GaN, substitutional Fe impurity at the Ga site adjacent to a substitutional O impurity at the N site, charge 0, spin 2, about Cs symmetry; hybrid DFT (HSE06); total iron spin population: 3.65 electrons; total gallium spin population: 0.06 electrons; total nitrogen spin population: 0.24 electrons; total oxygen spin population: 0.04 electrons
beta-Ga$_{2}$O$_{3}$ in C2/m, no. 12, substitutional Fe impurity at the Ga site adjacent to a substitutional In impurity at the Ga site, charge 0, spin 5/2, on the Ga site with 6 O at a mean 2.00 Å and the Ga site with 6 O at a mean 2.00 Å, about C1 symmetry; DD-PBE0 on HSE06 geometries; total iron spin population: 4.32 electrons; total gallium spin population: 0.03 electrons; total indium spin population: 0.00 electrons; total oxygen spin population: 0.65 electrons